Computed values

We ran PBEsol on Ni<sub>3</sub>CuSr<sub>2</sub>Sb<sub>4</sub> (space group P-4m2) and found that its density of states within about 0.4 eV of the Fermi level is 0.490 states/eV per atom. We ran vdW-DF-C09 on Ca2LaPt2 (space group I4/mmm) and found that its density of states within about 0.4 eV of the Fermi level is 0.638 states/eV per atom. We ran PBEsol on a Ru atom occupying a Cu lattice site in CuBa<sub>2</sub>O<sub>3</sub> (space group Immm) (1 in 5) and found that its density of states within about 0.4 eV of the Fermi level is 0.197 states/eV per atom, its spin polarisation near the Fermi level is -26.20 %, its net spin moment of the cell is 3.875 μB and its largest spin moment on one atom is 1.613 μB. We ran optB86b-vdW on CuCo (space group P3m1) and found that its density of states within about 0.4 eV of the Fermi level is 0.738 states/eV per atom, its spin polarisation near the Fermi level is -50.95 % and its largest spin moment on one atom is 1.617 μB. When a Ni atom occupying a Fe lattice site (site 2 of 2) in Pt<sub>3</sub>CoFe<sub>2</sub> (space group P4/mmm) (25% Ni) is calculated with PBEsol, the density of states within about 0.4 eV of the Fermi level is 1.081 states/eV per atom, the spin polarisation near the Fermi level is -36.13 %, the net spin moment of the cell is 14.76 μB and the largest spin moment on one atom is 2.875 μB. We ran HSE06 on a neutral Cu antisite on the Ag site (5-fold site) in Sn<sub>4</sub>CuAg<sub>3</sub>La<sub>2</sub> (space group P-4m2) (30-atom cell) and found that its density of states within about 0.4 eV of the Fermi level is 0.318 states/eV per atom. When a neutral Nb antisite on the Te site (site 1 of 2) in W<sub>3</sub>NbSe<sub>6</sub>Te<sub>2</sub> (space group P3m1) (36-atom cell) is calculated with rVV10, the density of states within about 0.4 eV of the Fermi level is 0.382 states/eV per atom. When a neutral Se vacancy (next to 1 Ga and 3 Zn) in CuZn2GaSe4 (space group R3m) (32-atom cell) is calculated with LDA, the density of states within about 0.4 eV of the Fermi level is 0.203 states/eV per atom. We ran r²SCAN on a neutral H interstitial in Nb3W5 (space group Im-3m) (32-atom cell) and found that its density of states within about 0.4 eV of the Fermi level is 0.463 states/eV per atom. When Cu<sub>2</sub>Ca<sub>2</sub>Sr (space group P4/mbm) is calculated with OFR2, the density of states within about 0.4 eV of the Fermi level is 0.704 states/eV per atom. We ran HSE06 on a Ni atom occupying an Ag lattice site in B11 AgTi (12.5% Ni) and found that its density of states within about 0.4 eV of the Fermi level is 0.341 states/eV per atom. We ran vdW-DF3-opt1 on a neutral Ca antisite on the Pt site (5-fold site) in Al<sub>4</sub>CuPt<sub>3</sub>Ca<sub>2</sub> (space group P-4m2) (30-atom cell) and found that its density of states within about 0.4 eV of the Fermi level is 0.479 states/eV per atom. When a Cu atom occupying a Si lattice site in AlB2-type YSi<sub>2</sub> (1 in 16) is calculated with optB88-vdW, the density of states within about 0.4 eV of the Fermi level is 0.465 states/eV per atom. We ran vdW-DF-cx on CuAu5 (space group P2/m) and found that its density of states within about 0.4 eV of the Fermi level is 0.287 states/eV per atom. We ran r²SCAN+rVV10 on CuMoTiZr (space group F-43m) and found that its density of states within about 0.4 eV of the Fermi level is 0.734 states/eV per atom. We ran vdW-DF on ZnCu<sub>7</sub> (space group Fm-3m) and found that its density of states within about 0.4 eV of the Fermi level is 0.273 states/eV per atom. We ran revTPSS on RuLaK<sub>2</sub>O<sub>6</sub> (space group Fm-3m) and found that its density of states within about 0.4 eV of the Fermi level is 0.479 states/eV per atom. When Co<sub>12</sub>W<sub>2</sub>Ta (space group I4/m) is calculated with PBEsol, the density of states within about 0.4 eV of the Fermi level is 1.334 states/eV per atom, the spin polarisation near the Fermi level is -18.67 %, the largest spin moment on one atom is 0.927 μB and the energy of mixing from TaCo4 and WCo4 in the I4/m structure is 0.027 meV/atom. When a S atom occupying a Se lattice site (site 3 of 4) in TaZr<sub>2</sub>HfSe<sub>8</sub> (space group P2/m) (1 in 16) is calculated with vdW-DF3-opt2, the density of states within about 0.4 eV of the Fermi level is 0.314 states/eV per atom. We ran HSEsol on Ni<sub>7</sub>Ca<sub>3</sub>Ge<sub>2</sub> (space group R-3m) and found that its density of states within about 0.4 eV of the Fermi level is 0.354 states/eV per atom. When a Ge atom occupying a Si lattice site in Sc<sub>3</sub>SiC (space group Pm-3m) (1 in 8) is calculated with PBEsol, the density of states within about 0.4 eV of the Fermi level is 0.428 states/eV per atom. When an Ag atom occupying a Pd lattice site in PdSrPO<sub>5</sub> (space group C2/c) (1 in 4) is calculated with vdW-DF-C09 (remark: doubtful: a missing or small moment may come from starting with too little spin, or none), the density of states within about 0.4 eV of the Fermi level is 0.304 states/eV per atom. When a neutral C vacancy defect (next to 3 Cr and 3 Ta) in Al<sub>2</sub>Cr<sub>3</sub>TaC<sub>2</sub> (space group P3m1) (32-atom cell) is calculated with PBEsol, the density of states within about 0.4 eV of the Fermi level is 0.703 states/eV per atom. We ran LDA on a Ge atom occupying a Ga lattice site in GaSiTe<sub>4</sub> (space group I-4) (1 in 8) and found that its density of states within about 0.4 eV of the Fermi level is 0.605 states/eV per atom.